| Formula | Case | Theory | Shortest Al_ads–Ni_surf bond distance [angstrom] |
|---|---|---|---|
| AlMe2Cl adsorbed on bare NiAl(110) | coverage 1.08 per nm², intact | rev-vdW-DF2 | 2.51 |